DFT results

## bare Cu(111) substrate, ordered monolayer of the thiol C6H5F9S (R-SH → RS* + ½ H2, R = 1H,1H,2H,2H-perfluorohexyl), 2.6 molecules per nm², 1 per cell
rev-vdW-DF2 results
remark: not checked against measurements
substrate work function before coating: 5.08 eV

## bare Mo(110) substrate, ordered monolayer of the carboxylic acid C5H10O2 (R-COOH → RCOO* + ½ H2, R = butyl), 3.58 molecules per nm², 1 per cell
rev-vdW-DF2 results
remark: not checked against measurements
substrate work function before coating: 4.86 eV

## bare W(110) substrate, ordered monolayer of the carboxylic acid C13H10O2 (R-COOH → RCOO* + ½ H2, R = biphenyl-4-yl), 3.54 molecules per nm², 1 per cell
r²SCAN+rVV10 on rev-vdW-DF2 geometries results
remark: not checked against measurements
substrate work function before coating: 5.01 eV

## bare Au(111) substrate, ordered monolayer of the alkyne C20H38 (R-C≡CH → RCC* + ½ H2, R = octadecyl), 5.49 molecules per nm², 2 per cell
optB88-vdW on rev-vdW-DF2 geometries results
remark: not checked against measurements; noisy by about 0.05 eV; without the herringbone reconstruction
substrate work function before coating: 5.49 eV

## bare Ag(111) substrate, ordered monolayer of the thiol C6H5F9S (R-SH → RS* + ½ H2, R = 1H,1H,2H,2H-perfluorohexyl), 2.32 molecules per nm², 1 per cell
r²SCAN+rVV10 on rev-vdW-DF2 geometries results
remark: not checked against measurements
substrate work function before coating: 4.53 eV

## bare TiN(100), ordered monolayer of the phosphonic acid C10H6F17O3P (R-PO(OH)2 → RPO3* + H2, R = 1H,1H,2H,2H-perfluorodecyl), 3.74 molecules per nm², 2 per cell
optB88-vdW on rev-vdW-DF2 geometries results
remark: not checked against measurements; noisy by about 0.05 eV
substrate work function before coating: 3.19 eV